First-principles data

Within DFT (PBE), B2 AlNi is found to have a lattice parameter along the a axis of 2.893 Å, a density of 5.876 g/cm^3, a mean NN distance of 2.505 Å, a shortest Ni–X distance (X in the first shell) of 2.505 Å and a longest Ni–neighbour distance in the first coordination sphere of 2.505 Å. Experimentally, it has a = 2.88 Å (CsCl type, 298 K) and a density of 5.86 g/cm³.

WVC2 (Pmm2) (ε_biax = -1.5% in the (100) plane) was studied in DFT (PBE), where its lattice parameter along the a axis equals 2.795 Å, its cell length b equals 2.837 Å, its c-axis length equals 4.906 Å, its density equals 11.05 g/cm^3, its mean NN distance equals 2.142 Å and its shortest W–X distance (X in the first shell) equals 2.165 Å.

AlV (P-6m2) (ε_biax = +1.5% in the (0001) plane) was studied in DFT (PBEsol), where its lattice parameter along the a axis equals 2.771 Å, its c-axis length equals 4.349 Å, its density equals 4.472 g/cm^3, its mean NN distance equals 2.700 Å, its shortest Al–X distance (X in the first shell) equals 2.700 Å and its longest Al–neighbour distance in the first coordination sphere equals 2.771 Å.

Within DFT (PBEsol), Hf7V (P-6m2) (remark: doubtful) is found to have a lattice parameter along the a axis of 3.143 Å, a c-axis length of 19.40 Å, a density of 13.01 g/cm^3, a mean NN distance of 2.981 Å, a shortest V–X distance (X in the first shell) of 2.798 Å and a longest V–neighbour distance in the first coordination sphere of 3.143 Å.

Nb5Mn5Si6 (P31m) (under 6 GPa) was studied in DFT (PBE), where its lattice parameter along the a axis equals 7.152 Å, its c-axis length equals 5.002 Å, its density equals 6.803 g/cm^3, its mean NN distance equals 2.443 Å, its shortest Nb–X distance (X in the first shell) equals 2.444 Å and its longest Nb–neighbour distance in the first coordination sphere equals 3.202 Å.

Within PBE+U, TlFeSi2O6 (C222) is found to have a lattice parameter along the a axis of 5.624 Å, a cell length b of 9.881 Å and a c-axis length of 5.740 Å.

MgCdS2 (P3m1) was studied in DFT (PBEsol), where its lattice parameter along the a axis equals 4.076 Å, its c-axis length equals 6.578 Å, its density equals 3.523 g/cm^3, its mean NN distance equals 2.469 Å, its shortest Cd–X distance (X in the first shell) equals 2.514 Å and its longest Cd–neighbour distance in the first coordination sphere equals 2.527 Å.

Pb2HfZrO6 (I4mm) (-2% biaxial strain in the (110) plane) was studied in r2SCAN meta-GGA, where its lattice parameter along the a axis equals 5.816 Å, its c-axis length equals 8.283 Å, its density equals 9.253 g/cm^3, its mean NN distance equals 2.124 Å, its shortest Hf–X distance (X in the first shell) equals 1.966 Å and its longest Hf–neighbour distance in the first coordination sphere equals 2.154 Å.